First-principles data

the isolated neutral S–Br diatomic system (lowest of the calculated electronic states) was studied in scalar-relativistic r2SCAN, where its energy of the HOMO with the atoms 0.2 Å apart equals -4.24 eV, its energy of the HOMO with the atoms 0.25 Å apart equals -5.02 eV, its energy of the HOMO with the atoms 0.3 Å apart equals -4.93 eV, its energy of the HOMO with the atoms 0.35 Å apart equals -4.22 eV, its energy of the HOMO with the atoms 0.4 Å apart equals -3.33 eV and its energy of the HOMO with the atoms 0.45 Å apart equals -2.60 eV.
Within harmonic transition-state theory on r2SCAN+rVV10//rev-vdW-DF2, CH$_3$Cl* dissociation to CH$_3$* and Cl* on the Mo/N termination of β-Mo$_2$N(001) (remark: the same calculation in rev-vdW-DF2 missed its lab check on barriers; may include the slab's own magnetism) is found to have a 200 °C forward rate constant, log10(k/s⁻¹) of 11.6, a 300 °C forward rate constant, log10(k/s⁻¹) of 12.0, a 400 °C forward rate constant, log10(k/s⁻¹) of 12.4, a log10 of the reverse rate constant in s⁻¹ at 300 °C, per site at unit coverages of -6.1 and a log10 of the probability of reaction per surface impingement from the gas at 300 °C of 0.0.